DFT results

[transition-state theory on rev-vdW-DF2//r2SCAN+rVV10] clean TiN(100), reaction C5H13O2Si* + H2 → C5H14O2Si + H* at a full inhibitor layer of trimethoxy(propyl)silane (bound by Si(nPr)(OMe)3 → SiC5H13O2* + CH3O*; 1.7 per nm²), 1.78 nm² supercell, gas pressure 10 Pa (remark: r2SCAN+rVV10 missed its lab check on layers' densities and losses; a higher saddle may lie on the way): log10 of the reaction probability per collision (250 °C) = -16.1